Simulation summary

compound	system	functional	remark	Ru-N distance in the transition state (breaking bond) [Å]	magnitude of the transition state's imaginary frequency (rigid slab) [cm-1]	net Bader charge on the adsorbate in the transition state [e]	zero-point correction to the forward barrier [eV]
reaction Ru(Me-amd)(CO)* → Ru(CO)* + Me-amd* on Ru(0001) precovered with 9.8 O per nm²	1.02 nm² cell, Me-amd: N,N'-dimethylacetamidinate	rev-vdW-DF2	DFT didn't follow the whole path	2.90	84	0.20	0.01